DFT results

[r2SCAN meta-GGA] Ta4BeAl(201) surface [P4/mcc, No. 124]: vacuum work function = 4.12 eV
[r²SCAN+rVV10] EuGe2-type SrGe2(02-21) surface: vacuum work function = 3.61 eV
[r2SCAN meta-GGA] Li2BaSi [Pmmn], (011) surface: vacuum work function = 1.77 eV
[r2SCAN meta-GGA] Sc5Se4S(01-12) surface [R-3m, No. 166]: vacuum work function = 3.24 eV
[r²SCAN+rVV10] Y3Te2S(10-12) surface [P-3m1, No. 164]: vacuum work function = 2.96 eV
[r2SCAN meta-GGA] silver subfluoride (Ag2F) [P-3m1, No. 164], (0001) face: vacuum work function = 6.62 eV
[r2SCAN meta-GGA] YbHg2(10-10) surface [P6/mmm, No. 191]: vacuum work function = 3.92 eV
[r2SCAN meta-GGA] W2Mo3Si3(101) surface [Ibam, No. 72]: vacuum work function = 4.51 eV